Computed values

RPBE ΔSCF on r2SCAN+rVV10 geometries gives a surface Cu atom (bonded to 9 Cu, and to Cl of the adsorbate; 0.1 Å above the adsorbate-free surface's top heavy atom; one of 6 alike) beside the adsorbed product of the step SiH2Cl* → SiH2* + Cl* (earlier: SiH2Cl2 dissociates at its bond to Cl) on adsorbate-free Cu(111) (surface coverage 1.14 nm⁻²) (remark: its lab check passed, but had no case like this; the product may have lower forms) a core-level Cu 2p3/2 binding energy (from the Fermi level, calibrated to one measured line) of 932.55 eV and a core-level Cu 2p3/2 binding-energy shift (relative to the substrate's own line) of -0.26 eV.